DFT results

Compound	Theory	Remark	VFE of Al [eV]	Al self-interstitial atom formation energy [eV]
Al self-diffusion along the Σ3 (112)[1-10] symmetric tilt grain boundary in fcc Al	r²SCAN	this method missed its lab check	0.59	0.91